Calculations on tetragonal PbSb2Te4 (space group No. 119) (at 3 GPa) with GGA-PBEsol yield a volume of 31.3 Å³ per atom.
With DFT-LDA, we obtain for IrPdSi2 (space group P21/m) a volume of 14.2 Å³ per atom.